{"compound": "GeSiO4", "space_group": "#13", "system": "-1% isotropic strain within the (001) plane", "method": "DFT (PBE)", "maximum first-shell bond length around germanium [Å]": 1.956, "out-of-plane strain ε_⊥ for the (001) orientation [%]": 0.606}
{"compound": "GeSi5N8", "space_group": "#6", "system": "-2.4% isotropic strain within the (100) plane", "method": "DFT (PBEsol)", "maximum first-shell bond length around germanium [Å]": 1.829, "out-of-plane strain ε_⊥ for the (100) orientation [%]": 1.835}
{"compound": "Si2GeO6", "space_group": "#21", "system": "+2% isotropic strain within the (100) plane", "method": "DFT (PBEsol)", "maximum first-shell bond length around germanium [Å]": 1.742, "out-of-plane strain ε_⊥ for the (100) orientation [%]": -1.953}
{"compound": "GeSi3O8", "space_group": "#10", "system": "under uniaxial strain of -2.4% in the [100] direction", "method": "DFT (PBEsol)", "maximum first-shell bond length around germanium [Å]": 1.913, "⟨ε_⊥⟩ [%]": 0.702}